DFT results

PBE+U gives the anatase TiO2 (110) surface (I41/amd) (slab thickness = 8.0 Å) a calculated smallest direct gap of 3.169 eV. In the lab, bulk TiO2 (anatase, I41/amd) shows a smallest direct gap of 3.5 eV.